At the RPBE level, interstitial N at the Σ5 (210)[001] symmetric tilt grain boundary in fcc Cu (30-site bicrystal, 3.6 Å wide at its narrowest, GBs every 12 Å, one N atom per 0.14 nm² of GB, strained along the GB normal at 0 K with lateral lattice constants fixed, ε = 0 at the pristine bicrystal length, positive = tensile) (remark: a rearranged structure's, as it has already given way in part) shows a normal stress (at 12% strain) of 5.7 GPa, a normal stress (at 15% strain) of 8.3 GPa, a normal stress (at 18% strain) of 10.4 GPa, a normal stress (at 21% strain) of 11.8 GPa, a normal stress (at 24% strain) of 10.0 GPa and a normal stress (at 27% strain) of 11.2 GPa. At the r²SCAN level, Ga on Ag sites at the Σ9 (221)[1-10] STGB in fcc Ag (80-site bicrystal, 5.8 Å wide at its narrowest, GBs every 14 Å, one Ga atom per 0.51 nm² of GB, strained along the GB normal at 0 K with lateral lattice constants fixed, ε = 0 at the pristine bicrystal length, positive = tensile) shows a normal stress (at 0% strain) of 0.9 GPa, a normal stress (at 3% strain) of 3.8 GPa, a normal stress (at 6% strain) of 5.9 GPa and a normal stress (at 9% strain) of 7.4 GPa. At the GGA-PBEsol level, the (10-11)/[1-210] symmetric tilt GB in hcp Ru (extension normal to the interface at 0 K, in-plane cell vectors frozen, 28-site bicrystal, minimum width 2.7 Å, interfaces 14 Å apart, 450 eV kinetic energy cutoff, strain relative to the solute-free bicrystal length, tensile stress positive) shows a normal stress (at 0% strain) of 0.0 GPa, a normal stress (at 3% strain) of 16.5 GPa, a normal stress (at 6% strain) of 28.9 GPa, a normal stress (at 9% strain) of 37.6 GPa, a normal stress (at 12% strain) of 41.8 GPa and a normal stress (at 12.75% strain) of 42.2 GPa. According to r²SCAN, Th on Ir sites at the Σ9 (221)[1-10] STGB in fcc Ir (76-site bicrystal, 5.4 Å wide at its narrowest, GBs every 13 Å, one Th atom per 0.45 nm² of GB, strained along the GB normal at 0 K with lateral lattice constants fixed, ε = 0 at the pristine bicrystal length, positive = tensile) has a normal stress (at 0% strain) of -9.0 GPa, a normal stress (at 3% strain) of 6.7 GPa and a normal stress (at 6% strain) of 16.7 GPa.